First-principles data

1. MnO₆WZn₂ (R3): r2SCAN+U elastic stiffness C11 249 GPa, elastic stiffness C12 118 GPa, elastic stiffness C13 88.5 GPa, elastic stiffness C33 225 GPa, elastic stiffness C44 51.9 GPa, elastic stiffness C14 9.3 GPa
2. Ge₄NiPt₃ (Pm): r2SCAN elastic stiffness C46 -4.9 GPa
3. Bi₈Ca₃Pd₄ (Pbam): r2SCAN+rVV10 elastic stiffness C11 80.3 GPa, elastic stiffness C12 43.3 GPa, elastic stiffness C13 37.4 GPa, elastic stiffness C22 91.7 GPa, elastic stiffness C23 49.8 GPa, elastic stiffness C33 93.2 GPa
4. AlFeIrTa (F4̄3m): r2SCAN elastic stiffness C11 311 GPa, elastic stiffness C12 183 GPa, elastic stiffness C44 129 GPa
5. AlSi₃Ti₂ (Amm2): r2SCAN elastic stiffness C44 114 GPa, elastic stiffness C55 112 GPa, elastic stiffness C66 154 GPa
6. C₂CoFeLa (I4̄m2): r2SCAN elastic stiffness C11 352 GPa, elastic stiffness C12 138 GPa, elastic stiffness C13 98.5 GPa, elastic stiffness C33 273 GPa, elastic stiffness C44 66.8 GPa, elastic stiffness C66 184 GPa
7. Fe2Ni3 (C2/m): r2SCAN elastic stiffness C44 107 GPa, elastic stiffness C55 75.9 GPa, elastic stiffness C66 135 GPa, elastic stiffness C15 30.9 GPa, elastic stiffness C25 -17.4 GPa, elastic stiffness C35 -25.8 GPa
8. Au3Sn2Sb2 (C2/m): r2SCAN+rVV10 elastic stiffness C44 17.7 GPa, elastic stiffness C55 24.8 GPa, elastic stiffness C66 25.6 GPa, elastic stiffness C15 -4.1 GPa, elastic stiffness C25 -1.7 GPa, elastic stiffness C35 -8.6 GPa
9. PS₄SnTl (Pna2₁): r2SCAN+rVV10 elastic stiffness C44 13.6 GPa, elastic stiffness C55 8.7 GPa, elastic stiffness C66 21.6 GPa
10. Rb2RuCl4F2 (C2/m): r2SCAN+rVV10 elastic stiffness C46 -0.2 GPa
11. C₃₀H₂₀Co₂N₆O₈ (P1̄): r2SCAN+rVV10 elastic stiffness C44 8.0 GPa, elastic stiffness C55 10.7 GPa, elastic stiffness C66 6.2 GPa, elastic stiffness C14 0.5 GPa, elastic stiffness C15 -0.5 GPa, elastic stiffness C16 -4.7 GPa
12. Au₆BaCa₅ (P2/m): r2SCAN elastic stiffness C46 -0.1 GPa